DFT results

## hydroxylated monoclinic ZrO2 (-111) facet with 4.5 μ-OH groups per nm², Mo atom (bonded to O and 4 Cl, and to 2 O of the surface) of intact adsorbed MoOCl4, adsorbed at an areal density of 0.75/nm²
r2SCAN+rVV10 results
remark: a bond of the surface opens
molybdenum–oxygen bond length: 1.68 Å
shortest Mo-Cl bond distance: 2.33 Å
maximum bond distance r_max(Mo–Cl): 2.60 Å
shortest Mo(adsorbate)–O(surface) bond length: 2.06 Å
maximum Mo–O bond distance to the substrate: 2.07 Å
vertical offset Δz from the highest non-H atom of the pre-adsorption surface: 1.3 Å